DFT results

interstitial hydrogen in low-density amorphous InGaZnO$_{4}$ (4.75 g/cm³), 168-atom cell, configuration 4 / HSE06 (relaxed in HSE06) (remark: a learned potential made the glass; not checked against measurements; the RPA puts such levels lower in energy) / charge transition level ε(+1/-1) below the CBM using the lowest-energy site of each charge state (-1 state restricted to the hydride) -0.39 eV / +1/-1 transition level depth below the conduction band edge, from the global-minimum site of each charge state -0.18 eV